First-principles data

Ge3Si2C3 (Fmm2) / vdW-DF2 / formation energy from the elements: 0.4 eV/atom
Ba2ZnAgN (P4/mmm) / SevenNet-0 (machine-learned potential) / formation energy from the elements: -0.3 eV/atom
CsMgAgSe2 (Cmme) / LAK (remark: doubtful: it includes the strain energy of another functional's geometry) / formation energy from the elements: -1.1 eV/atom
Cu2HgIn2Se4S (Cm) / PET-OMAD-S (machine-learned potential) / formation energy from the elements: -0.4 eV/atom
CuSbN2 (I-42d) / PET-OMAD-S (machine-learned potential) / formation energy from the elements: 0.5 eV/atom
CdPtAl5 (P4/mmm) / MACE-MPA-0 (machine-learned potential) / formation energy from the elements: -0.3 eV/atom
BaGaN (P4/nmm) / LDA / formation energy from the elements: -0.6 eV/atom
CaBiN (Pmmn) / rev-vdW-DF2 / formation energy from the elements: -0.5 eV/atom
MgY2Rh (P4/mmm) / LAK / formation energy from the elements: -0.5 eV/atom
LuCuSe2 (Pnma) / r2SCAN+D3(BJ)-ATM (remark: doubtful: it includes the strain energy of another functional's geometry) / formation energy from the elements: -1.4 eV/atom
Pd2AuIn2 (P3m1) / PET-OMat-S (machine-learned potential) / formation energy from the elements: -0.4 eV/atom
TiPtS3Se (P3m1) / SCAN (remark: doubtful: it includes the strain energy of another functional's geometry) / formation energy from the elements: -1.0 eV/atom